formula; space group; system; method; remark; result
K2 Mg1 Se4 Sn1; I4̄, #82; -; PET-OMAD-S (machine-learned potential); doubtful: the cell is unstable against strain in DFT; "elastic constant C11 52.08 GPa; elastic constant C12 18.18 GPa; elastic constant C13 15.16 GPa; elastic constant C33 18.03 GPa; elastic constant C44 8.22 GPa"
O12 Sc6 W1; R3̄, #148; -; r2SCAN meta-GGA; without LO-TO splitting; highest zone-center phonon 840 cm⁻¹
Ca1 K2 S4 Sn1; P2/m, #10; -; PET-OMat-S (machine-learned potential); -; formation energy -1.2 eV per atom
ZrSe; P4/nmm; -; r2SCAN meta-GGA; without LO-TO splitting; highest zone-center phonon 213 cm⁻¹
SrNiZnGa; R3m; -; HSE06 hybrid DFT; -; "elastic constant C13 17.76 GPa; elastic constant C33 86.86 GPa; elastic constant C44 9.00 GPa; Poisson's ratio (Hill average) 0.320; longitudinal speed of sound in a polycrystal 3.947 km/s; transverse speed of sound in a polycrystal 2.031 km/s"
Ag1 Ca1 La1 Se3; P2₁/m, #11; -; DFT-LDA; -; formation energy -1.6 eV per atom
Au1 Ni5 Sn6; R3̄, #148; P = 12 GPa; rev-vdW-DF2; -; density of states within about 0.4 eV of the Fermi level 0.443 states/eV per atom
Rh3 Zn1; P6₃/mmc, #194; in the unit cell of Cu₃Zn; HSE06 hybrid DFT; -; density of states within about 0.2 eV of the Fermi level 0.535 states/eV per atom
As3 Ga1 In4 Sb2; R3m, #160; +0.5% (112̄0) biaxial strain; r2SCAN meta-GGA; -; volume 30 Å³ per atom
Al2 As3 Ga1 In1 P1; Pm, #6; -; DFT (PBEsol); -; volume 23 Å³ per atom
P2 Rh2 Sr1; P3₂21, #154; -; r2SCAN meta-GGA; -; volume 18 Å³ per atom
Ca2SrZr2O7; I4/mmm; -; AM05; -; hole mass (harmonic mean over directions) 1.359 m_e
Al1 Ca1 Ga1 Te4; P4/nbm, #125; -; MS1; -; volume 32 Å³ per atom
SrCaMo2O8; I-4; -; DFT-LDA; -; "shear modulus (Hill average) 36.59 GPa; Young's modulus (Hill average) 96.43 GPa; highest zone-centre vibration of the computed cell 896.9 cm⁻¹; energy of mixing from CaMoO4 and SrMoO4 in the I41/a structure 8.051 meV/atom; Poisson's ratio (Hill average) 0.318; longitudinal speed of sound in a polycrystal 5.350 km/s"
Ag1 Ca1 Cl6 Na1 Pb1; R3, #146; -; HSE06 hybrid DFT; -; calculated band gap 5.0 eV
V3Ag; Cmmm; -; SCAN; -; "density of states within about 0.2 eV of the Fermi level 1.043 states/eV per atom; mean Fermi velocity 2.900 10⁵ m/s"